Computed values

a bilayer of WSSe (S-W-Se from the bottom) on WSSe (Se-W-S from the bottom) in AbA BcB stacking, at +2% biaxial strain, sites lettered from the bottom, anions in capitals by r2SCAN+rVV10 (remark: not checked against measurements) => net number of electrons transferred per unit area from the lower layer to the upper layer 2.21 ×10¹² cm⁻²